Mg₂O₄Pt (space group Imma, No. 74) was studied in r2SCAN, where its bulk modulus B equals 156 GPa.